Simulation summary

compound; symmetry; case; method; remark; result
gas-phase dissociative ionization e⁻ + AlMe(iBu) → AlMe⁺ + iBu + 2 e⁻; -; -; r²SCAN-D4//ωB97X-D3(BJ); not checked against measurements; 0 K thermochemical limit for the reaction 9.37 eV
amorphous In-Ga-Zn oxide (In:Ga:Zn = 1:3:6); -; "O atom (bonded to 1 In, 1 Ga and 1 Zn; 3.63 Å from the defect) at an O vacancy (charge +2; the missing O was bonded to 1 In and 2 Zn; nearest metals In at 2.1 Å, Zn at 2.3 Å, Zn at 3.0 Å, Ga at 3.3 Å and Zn at 3.4 Å)"; r²SCAN; "not checked against measurements; a learned potential made the glass; without the cell's charged background, about 0.2 eV higher per unit of positive charge; with the core hole its sign may differ"; "initial-state O 1s core-level shift (CLS) from the mean O binding energy in the defect-free film 0.58 eV; initial-state O 1s core-level binding energy shift relative to the same atom in the defect-free structure 0.49 eV"
*MoBr₄ + *SiI₃ → *MoBr₃ + *SiBrI₃ on Si-terminated Mo₃Si(110); -; -; RPBE//rev-vdW-DF2; -; activation energy relative to the separately adsorbed reactants 1.12 eV
Ga vacancy near the interface of Al2O3 on GaN(0001); -; 3.4 Å into the GaN from interface 1, the Ga face, (0001), of GaN against Al2O3, at a site bonded to 4 N, Fermi level at the VBM of GaN, against α-Ga; HSE06; "one site in one model; the defect moves or rebonds away from this site; includes a wider rearrangement of the stack; a hybrid's energy for a metal is a doubtful reference; not checked against measurements"; defect formation energy E_f for q = +1 6.38 eV
reaction CH₃CHO* + O* → CH₂CHO* + OH* on the Mo(110) surface; -; -; harmonic transition-state theory on RPBE//rev-vdW-DF2; -; "log10 of the forward rate coefficient in s⁻¹ per surface site at 200 °C, for unit coverages of the reactants -2.7; log10 of the forward rate coefficient in s⁻¹ per surface site at 300 °C, for unit coverages of the reactants -0.1; log10 of the forward rate coefficient in s⁻¹ per surface site at 400 °C, for unit coverages of the reactants 1.8; log10 of the site-normalized backward rate constant in s⁻¹ at unit coverages, 300 °C 6.9"
B20 CoSi; -; r2SCAN structure; LAK + Boltzmann transport with a constant mean free path; "the same calculation in r2SCAN missed its lab check; may not be converged"; "apparent carrier conc. n_Hall at 295 K (from magnitude of avg. RH) 0.213 ×10²² cm⁻³; Hall-effect mobility at 295 K per nm of carrier mean free path 2.25 cm²/Vs"
otherwise H-covered Si(001)-2×1 with rebonded SB steps; -; reaction H2O(g) → OH* + H* (dissociative adsorption) at the two atoms of the upper terrace's last dimer (bare Si and bare Si), 4.73 nm² cell; transition-state theory on HSE06-D3(BJ)//r²SCAN+rVV10 with a ωB97M-V cluster correction; r2SCAN+rVV10 missed its lab check on barriers; "common logarithm of the barrier-crossing frequency per free site, in s⁻¹, from the gas at 1 Torr and 600 °C 4.8; common logarithm of the barrier-crossing frequency per free site, in s⁻¹, from the gas at 1 Torr and 800 °C 4.4; common logarithm of the barrier-crossing frequency per free site, in s⁻¹, from the gas at 1 Torr and 1000 °C 4.1; base-10 logarithm of the rate constant (s⁻¹) at 400 °C, with the adsorbed state as the initial state 11.3; base-10 logarithm of the rate constant (s⁻¹) at 600 °C, with the adsorbed state as the initial state 11.5; base-10 logarithm of the rate constant (s⁻¹) at 800 °C, with the adsorbed state as the initial state 11.7"
4H-SiC; P6₃mc, No. 186; v_C–As_Si, on the hexagonal site of Si and the quasi-cubic site of C, net spin 1 μB at charge 0 and 0 μB at charge -1; HISS; -; "mass-weighted structural difference ΔQ = (Σ mi ΔR_i²)^½ between charge states 0 and -1 2.49 amu^½ Å; maximum atomic displacement between charge states 0 and -1 0.33 Å"
a-Si₃N₄ with 4.3 NH₂/nm² and 4.3 NH/nm²; -; "MoO2Cl2 adsorbed on a full inhibitor layer of CF3COOH (bound by CF3COOH + NH2* → C2O2F3* + NH3; 3.4 per nm²), less one molecule per cell,, 1.16 nm² cell"; transition-state theory on r²SCAN+rVV10; "not checked against measurements; one patch of a glass that a learned potential made; the slab has a lower form; with estimated vibrations"; "Arrhenius E_des for intact molecular desorption at 400 °C 0.98 eV; log10 of the pre-exponential factor for molecular desorption in s⁻¹ at 400 °C 17.9; log10 of the rate coefficient for molecular desorption in s⁻¹ at 250 °C 8.5; log10 of the rate coefficient for molecular desorption in s⁻¹ at 400 °C 10.6; log10 of the rate coefficient for molecular desorption in s⁻¹ at 550 °C 11.9"
gas-phase ion-pair formation e⁻ + 4-MeOC6H4NH2 → C7H7O⁺ (SMILES COc1cc[c]cc1) + NH2⁻ + e⁻; -; parent molecule: 4-methoxyaniline; PBE0-D3(BJ)//ωB97X-D3(BJ); "not checked against measurements; a ground state's spin is unsure"; 0 K thermochemical limit for the reaction 11.86 eV
amorphous InZnO_x (In/Zn = 1/2); -; "In atom (neighbours O at 2.07, 2.07, 2.09 and 2.14 Å; nearest metal Zn at 3.12 Å; 2.29 Å from the defect) at an O vacancy (charge +1; the missing O was bonded to 2 In and 1 Zn; nearest metals Zn at 1.7 Å, In at 1.8 Å, In at 2.3 Å, In at 3.3 Å and Zn at 3.6 Å)"; HSE06 on r²SCAN geometries; "not checked against measurements; a learned potential made the glass; this method's Ga and In couplings were 30 to 70% too small in two measured radicals; the isotropic part lacks core polarization; this form is never the stable one in HSE06"; "isotropic ¹¹⁵In HFCC 58.0 MHz; smallest-magnitude eigenvalue of the In-115 hyperfine matrix 53.0 MHz; A_mid(¹¹⁵In) (hyperfine principal value of intermediate magnitude) 53.9 MHz; A_max(¹¹⁵In) (hyperfine principal value of largest magnitude) 67.1 MHz"
rock-salt TiN; Fm-3m; -; r²SCAN+rVV10//rev-vdW-DF2; not checked against measurements; "ΔGf(200 °C) from Ti(s) and N₂(g, 1 bar), harmonic approximation -1.798 eV per atom; ΔGf(300 °C) from Ti(s) and N₂(g, 1 bar), harmonic approximation -1.749 eV per atom; ΔGf(400 °C) from Ti(s) and N₂(g, 1 bar), harmonic approximation -1.701 eV per atom"